Simulation summary

We ran PBEsol on Pd3InSn2 (110) (space group Cmcm) (12.2 Å thick film) and found that its DOS near EF (about ±0.2 eV) is 0.486 states/eV per atom.
We ran r2SCAN on KBa2O6I (space group R-3) and found that its a is 6.212 Å and its c-axis lattice parameter is 14.61 Å.
When LaNb2Al4 (100) (space group I4/mmm) (14.0 Å thick film) is calculated with HSE03, the DOS near EF (about ±0.2 eV) is 0.560 states/eV per atom.
When a neutral B-on-Rh antisite defect in Ti2Rh6B (space group Fm-3m) (36-atom host supercell) is calculated with PBEsol+DMFT, the max. long-lived d moment (PM state) is 0.097 μB and the largest instantaneous d-electron local moment is 1.548 μB.
When a substitutional Fe impurity at the Co site (4-fold site) in Co5B2P (space group Fmmm) (site fraction 1/20) is calculated with r2SCAN, the substitutional energy is 0.22 eV.
We ran r2SCAN on a neutral Ga-on-Ir antisite defect (site 1 of 3) in La2Ir4CuGa3 (space group P-4m2) (30-atom host supercell) and found that its mean outward NN displacement Δr around the defect is 0.066 Å and its greatest distance moved by any host atom is 0.105 Å.
When the (110) surface of Ti4WRu3 (space group P4/mmm) (10.8 Å film) is calculated with HSE06, the DOS near EF (about ±0.2 eV) is 0.699 states/eV per atom.
We ran BEEF-vdW on Zr3CoRh2Cu3Si6 (space group F222) (remark: doubtful: it includes the strain energy of another functional's geometry) and found that its formation energy referenced to the I-4m2 phases of ZrRhCuSi2 and ZrCoCuSi2 is 2.687 meV/atom.
We ran PBEsol on Zn2HfO4 (010) (space group Pbam) (9.6 Å thick film) and found that its absorptance of the freestanding film at 589 nm is 0.000 % and its absorptance of the freestanding film at 193 nm is 16.47 %.
We ran r2SCAN on Hf2MoPd (110) (space group P4/mmm) (4.7 Å thick film) and found that its calculated band gap is 0.00 eV.
When Sr2Zn2BiAsF2 (space group Imma) is calculated with r2SCAN, the orientationally averaged effective hole mass (harmonic average) is 0.312 mₑ.
We ran SevenNet-l3i5 (machine-learned potential) on Sc8AlIn3Se4 (space group R-3m) (remark: doubtful: the cell and its end members may not have kept one structure) and found that its formation energy referenced to the R-3m phases of Sc2InSe and Sc2AlSe is -0.952 meV/atom.
We ran WC on CsFeF4 (space group P4/nmm) (remark: not the ground state) and found that its heat of formation is -2.58 eV atom⁻¹.
We ran PBEsol+DMFT on a neutral C vacancy in kappa-Co3AlC (space group Pm-3m) (35-atom cell) and found that its max. long-lived d moment (PM state) is 0.300 μB and its largest instantaneous d-electron local moment is 1.451 μB.
When La3IrNi2Sn3 (space group P-62m) is calculated with HSE06, the calculated band gap is 0.00 eV.
When Pb2Sn2SeTe3 (space group Cm) is calculated with r2SCAN, the photon energy at which the absorption coefficient reaches 10 μm⁻¹ is 1.045 eV, the reflectivity at 589 nm is 64.72 %, the n at 589 nm is 5.176, the extinction coefficient at 589 nm is 4.532, the n at 193 nm is 1.315 and the extinction coefficient at 193 nm is 1.486.